Simulation summary

compound  symmetry  system  functional  remark  result
In7Au4Sb  P-43m  -  HSE06  doubtful  density of states within about 0.4 eV of the Fermi level 0.264 states/eV per atom
Rb3NbSe4  I-43m  -  HSE06  -  volume 37 Å³ per atom
TiSn2Se6  C2/m  on the lattice of ZrSn2Se6  r2SCAN+D3(BJ)  doubtful: the gap is so narrow that the bands may be crossed or inverted  theoretical band gap 0.0 eV
InAuHf  Cmcm  -  r2SCAN  -  volume 21 Å³ per atom
Mg3BN3  P4/mmm  -2.4% uniaxial strain along [110]  M06  -  theoretical smallest direct gap 2.599 eV
Rb2HOBr  P21/m  +1% uniaxial strain along [001], other dimensions held  DSH  -  theoretical smallest direct gap 7.538 eV
Ga6InP7  R3m  under 6 GPa pressure  PBEsol  without LO-TO splitting  highest zone-center phonon frequency 416 cm⁻¹
Zn2Rb2OSeS  Cm  -  HISS  -  hole mass (harmonic mean over directions) 0.706 m_e; shear modulus (Hill average) 20.36 GPa; Young's modulus (Hill average) 50.65 GPa; highest zone-centre vibration of the computed cell 678.5 cm⁻¹; energy of mixing from Rb2Zn2OS2 and Rb2Zn2OSe2 in the C2/m structure 4.616 meV/atom; Poisson's ratio (Hill average) 0.244
Mg2Zn2CdS5  Cm  -  LDA  -  mean electron effective mass 0.19 electron masses
ordered In0.4Ga0.4Al0.2Sb  R3m  -  PBEsol  -  bulk modulus 47 GPa
Ba3Br2Cl4  Amm2  -  r2SCAN+D3(BJ)-ATM  -  mean electron effective mass 0.63 electron masses
SeO2  Ama2  -  HSE06  -  theoretical smallest direct gap 5.405 eV
NiAuP  P4/nmm  -  HISS  -  density of states within about 0.2 eV of the Fermi level 0.537 states/eV per atom
CoIrRuNb  Pmmm  biaxially strained by -0.8% in the (001) plane  r2SCAN+rVV10  -  volume 14 Å³ per atom
Pd2CaRaO6  P3m1  -  LDA  doubtful: it includes the strain energy of another functional's geometry  formation energy -1.7 eV per atom
RhLuH6  R-3m  -  revTPSS  -  formation energy -0.3 eV per atom
CsYIn2Br6  R3  -  GW (G0W0@r2SCAN)  -  theoretical smallest direct gap 5.410 eV
CsSbCl6  R-3  +1.2% biaxial strain in the (0001) plane  r2SCAN  -  strain normal to the (0001) plane -0.401 %
Sn2MnCr3  P4mm  -  PBEsol  -  elastic constant C33 261.6 GPa; elastic constant C44 97.85 GPa; Poisson's ratio (Hill average) 0.312; longitudinal speed of sound in a polycrystal 5.839 km/s; transverse speed of sound in a polycrystal 3.052 km/s; elastic Debye temperature 423.9 K
Na2MoOF5  I4mm  -  PBEsol  -  formation energy -2.5 eV per atom
Cr2P2O7  C2/m  -  PBEsol+DMFT  not the ground state  largest lasting moment of a d shell in the paramagnet 3.919 μB; largest instantaneous moment of a d shell 3.963 μB
IrMoNb2  Fm-3m  -  AM05  -  volume 16 Å³ per atom
MgSiP2  Cm  -  r2SCAN  -  formation energy -0.5 eV per atom
ordered Sr0.5Ca0.5Cl2  P4/mmm  superlattice with a 1 + 1 repeat  r2SCAN  doubtful  hole mass (harmonic mean over directions) 1.027 m_e